Simulation summary

Task: estimate the r²SCAN+rVV10 result for the band of the O-H stretch of hydrogen-bonded OH bonded to Si (the higher in wavenumber of 2 such; one mode per cell) at the reacting site after the step O-MoCl4* + H2O → O-MoCl3(OH)* + HCl (earlier: MoCl5 binds at O-H and loses Cl as HCl) on α-cristobalite SiO2(101) surface with 4.9 single silanol groups per nm² (1.6 nm² cell) (remark: such values missed their lab check in r2SCAN+rVV10; the product may have lower forms; rough for a hydrogen-bonded group).
Answer: anharmonic frequency (Morse estimate) 3440 cm-1